1. Au (Fm3̄m), substitutional W on the Au site at the maximum of the generalized stacking fault energy (GSFE) curve for 1/6[112̄] slip on the (111) plane: DFT-r2SCAN μ(W) at the nearest site to the fault plane 1.44 μB, μ(W) far from the fault 1.24 μB
2. Cu (Fm3̄m), W solute atom at the (111) surface, surface: unreconstructed (557), step type: A, terrace width: 12.4 Å, step length per W: 7.6 Å, site: step-attached adatom: DFT-PBEsol magnetic moment on the W atom 1.5 μB
3. Ag (Fm-3m), W on Ag's site at the top of the slip by 1/6[11-2] on (111): DFT-r2SCAN μ(W) at the nearest site to the fault plane 2.26 μB, μ(W) far from the fault 2.10 μB